Computed values

Within hybrid DFT (HSE06), WRu$_{2}$Ni (space group P4/mmm) is found to have a density of states within about 0.2 eV of the Fermi level of 0.331 states/eV per atom and a mean Fermi velocity of 7.192 10⁵ m/s.

Within AM05, Pb$_{2}$GeSi$_{7}$ (space group R3m) (using the Sn$_{2}$GeSi$_{7}$ cell parameters) is found to have a density of states within about 0.2 eV of the Fermi level of 0.110 states/eV per atom.

Cu3PTe4 (space group P-43m) was studied in DFT (r2SCAN), where its density of states within about 0.2 eV of the Fermi level equals 0.350 states/eV per atom.

Within hybrid DFT (HSE06), CdSnAsSb (space group R3m) is found to have a density of states within about 0.2 eV of the Fermi level of 0.014 states/eV per atom.

Within hybrid DFT (HSE06), Sc$_{4}$TiN$_{4}$ (space group I4/m) is found to have a density of states within about 0.2 eV of the Fermi level of 0.326 states/eV per atom.

Within MS2, Mo$_{3}$Al (space group Cmcm) is found to have a density of states within about 0.2 eV of the Fermi level of 0.899 states/eV per atom.

LaRu$_{2}$ (space group Fd$\bar{3}$m) (using the LaCo$_{2}$ cell parameters) was studied in hybrid DFT (HSE06), where its density of states within about 0.2 eV of the Fermi level equals 0.640 states/eV per atom.

NiSn (space group P6$_{3}$/mmc) was studied in hybrid DFT (HSE06), where its density of states within about 0.2 eV of the Fermi level equals 0.391 states/eV per atom and its mean Fermi velocity equals 9.514 10⁵ m/s.

Within DFT (PBEsol), Sn3C5 (space group P-43m) is found to have a density of states within about 0.2 eV of the Fermi level of 0.195 states/eV per atom.

In$_{3}$Se$_{2}$S$_{2}$ (space group C2/m) (-4.5% biaxial (001) strain at constant perpendicular cell length) was studied in DFT-LDA, where its density of states within about 0.2 eV of the Fermi level equals 0.164 states/eV per atom, its energy relative to the unstrained cell equals 46.65 meV/atom and its mean in-plane stress, positive in tension equals -8.318 GPa.

Within optB86b-vdW, Sr$_{2}$Fe$_{2}$OS$_{2}$Cl$_{2}$ (space group I4/mmm) (+2% strain along [001], no Poisson relaxation) is found to have a density of states within about 0.2 eV of the Fermi level of 0.391 states/eV per atom, a spin polarisation near the Fermi level of -82.20 % and a largest spin moment on one atom of 3.468 μB.

Within DFT (PBEsol), SmIr$_{2}$Ge$_{2}$ (space group I4/mmm) is found to have a density of states within about 0.2 eV of the Fermi level of 1.850 states/eV per atom, a spin polarisation near the Fermi level of 80.99 % and a largest spin moment on one atom of 5.568 μB.